Simulation summary

Q: What does rev-vdW-DF2 give for Mo(CH<sub>3</sub>NCH<sub>2</sub>) adsorbed on Si-terminated t-MoSi<sub>2</sub>(112)?
A: The largest C-N bond length inside the adsorbate is 1.47 Å.

Task: estimate the rev-vdW-DF2 result for Ta((CH3)3CN)(N(CH3)2)3(NH2) adsorbed on N-terminated ε-TaN(10-11).
Answer: largest C-N bond length inside the adsorbate 1.48 Å and carbon–hydrogen bond length in the adsorbate 1.15 Å

Task: estimate the rev-vdW-DF2 result for Mo(CH3NCH2)(N(CH3)2)3 adsorbed on Mo(110).
Answer: largest C-N bond length inside the adsorbate 1.48 Å

Q: What does rev-vdW-DF2 give for Ru(Me-amd)(CO) adsorbed on Al-terminated RuAl(100) (Me-amd: N,N'-dimethylacetamidinate)?
A: The largest C-N bond length inside the adsorbate is 1.47 Å, the largest Ru-C bond length inside the adsorbate is 2.19 Å, the C-C bond length of the adsorbed species is 1.51 Å and the carbon–oxygen bond length in the adsorbate is 1.26 Å.

Task: estimate the rev-vdW-DF2 result for Al(dmap) adsorbed on Al/Ni-terminated NiAl(110) (dmap: 1-dimethylamino-2-propoxide).
Answer: largest C-N bond length inside the adsorbate 1.49 Å

Q: What does rev-vdW-DF2 give for Al(Me-AMD)Cl<sub>2</sub> adsorbed on Al/Rh-terminated RhAl(110) (Me-amd: N,N'-dimethylacetamidinate)?
A: The largest C-N bond length inside the adsorbate is 1.48 Å, the C-C bond length of the adsorbed species is 1.50 Å and the largest Al-Cl bond length inside the adsorbate is 2.29 Å.

Task: estimate the rev-vdW-DF2 result for (CH3)2NNH2 on the (111) surface of rhodium precovered with 7.9 NH species per nm² (1.01 nm² cell).
Answer: largest C-N bond length inside the adsorbate 1.46 Å and N-N bond length of the adsorbed species 1.43 Å

Task: estimate the rev-vdW-DF2 result for Al(iPr-amd)(CH<sub>3</sub>)* on the mixed Al/Co termination of CoAl(110) (iPr-amd: N,N'-diisopropylacetamidinate) (remark: some starts fell apart, so it may be short-lived).
Answer: largest C-N bond length inside the adsorbate 1.49 Å

Task: estimate the rev-vdW-DF2 result for Ni(tmeda)(C2H4)Cl adsorbed on Ni(111) (tmeda: tetramethylethylenediamine) (remark: some starts fell apart, so it may be short-lived).
Answer: largest C-N bond length inside the adsorbate 1.49 Å and nickel–chlorine bond length in the adsorbate 2.40 Å

Task: estimate the rev-vdW-DF2 result for Ni(CH3CH(CH3)NC(CH3)NC(CH3)CH3)(iPr-amd) adsorbed on Ni-terminated δ-Ni2Si(100) (axes b < a < c) (iPr-amd: N,N'-diisopropylacetamidinate) (remark: some starts fell apart, so it may be short-lived).
Answer: largest C-N bond length inside the adsorbate 1.52 Å

Q: What does rev-vdW-DF2 give for Co(CH3CH(CH3)NCHCNCH(CH3)CH3) adsorbed on Co/Si-terminated CoSi(100)?
A: The largest C-N bond length inside the adsorbate is 1.50 Å and the cobalt–carbon bond length in the adsorbate is 1.99 Å.

Q: What does rev-vdW-DF2 give for the BHOCH(CH<sub>2</sub>N(CH<sub>3</sub>)<sub>2</sub>)(CH<sub>3</sub>) adsorbate on the Cu(111) slab?
A: The largest C-N bond length inside the adsorbate is 1.48 Å.

Q: What does rev-vdW-DF2 give for Al(CH3CH(CH2)CH3)(Me-amd) adsorbed on Al/Sc-terminated Al3Sc(111) (Me-amd: N,N'-dimethylacetamidinate)?
A: The largest C-N bond length inside the adsorbate is 1.47 Å.